Calculations on the Au$_{Ga}$ defect in hexagonal GaN (charge +1, spin 3/2, about C3v symmetry, nucleus: N with 4 Ga at 1.94 to 1.95 Å, 4.92 Å from the atom with the most spin, mean of 3 alike) with r²SCAN on HSE06 geometries (remark: in a test radical the isotropic part was over 25% off the all-electron value) yield an isotropic ¹⁴N hyperfine coupling a of 1.13 MHz and an axial ¹⁴N hyperfine coupling b (A∥ = a + 2b) of 0.53 MHz. With RPBE on r²SCAN geometries, we obtain for the recoil ejection of TiF from the surface of initially clean TiN(100) with 1.4 F atoms added per nm² (center-of-mass impulse on TiF along the outward normal, with its Ti atom 1.83 Å below the highest atom and 5 Ti-N bonds to the substrate, cell area 0.71 nm², T = 0 K) (remark: not checked against measurements) a frozen-atom removal energy (to take neutral TiF far away with every atom frozen) of 7.50 eV.